Computed values

formula & case & theory & remark & oxygen-17 quadrupolar coupling C_Q [MHz] \\
\hline
amorphous ternary oxide containing indium and gallium in a mole ratio of 1 to 5 & O atom (bonded to 2 In and 1 Ga; 1.73 Å from the defect) at interstitial H (charge +1; as a hydroxyl; nearest metals Ga at 2.3 Å, Ga at 2.4 Å, Ga at 2.5 Å, In at 3.1 Å and In at 3.2 Å) & LAK on r2SCAN geometries & such values missed their lab check; a learned potential made the glass & -4.18 \\